Computed values

- bis(1-dimethylamino-2-propoxo)copper adsorbed on hydroxylated α-Al2O3(0001), with 15.3 bridging OH per nm², molecular adsorption, coverage 0.73 nm⁻²: r2SCAN+rVV10 shortest Cu_ads–O_surf bond distance 2.45 Å, shortest O-H···O hydrogen bond length, from surface H to acceptor O 1.74 Å, maximum adsorption-induced Cu–N bond length change 0.134 Å, maximum adsorption-induced Cu–O bond length change 0.022 Å, maximum adsorption-induced C–O bond length change 0.017 Å